{"formula": "Cd4Mg2Zn2Se3Te5", "sg": "Pm, No. 6", "xc": "GLLB-SC", "electron effective mass m* [mₑ]": 0.12}
{"formula": "MgCu2-type HfMo2", "case": "Ti dopant on a Hf site, 1 in 8", "xc": "PET-OMat-S (machine-learned potential)", "energy of substitution [eV]": 0.55}
{"formula": "Ga2AlAs3", "sg": "P3m1, No. 156", "case": "(11-20) surface, 10.1 Å film", "xc": "r²SCAN+D3(BJ)", "remark": "doubtful: it includes the strain energy of another functional's geometry", "surface formation energy [J m-2]": 0.92}
{"formula": "GeCrTe3", "case": "V substituting for Cr in a sheet, 16.7% V", "xc": "DFT (PBE)", "E_vac − E_VBM [eV]": 4.97}